{"compound": "AgMg3", "system": "(0001) film, about 12 Å thick, with Li for the outermost Ag", "method": "DFT-PBE", "remark": "doubtful", "D(E) averaged from about 0.2 eV below to about 0.2 eV above EF [states/eV per atom]": 0.452}
{"compound": "(10-10) alpha-titanium surface", "space_group": "P63/mmc, no. 194", "system": "20.1 Å thin film", "observed": "Ti (P63/mmc): mean surface energy 1.7 J/m²", "method": "MEAM (force field)", "E_surf [J/m²]": 2.3}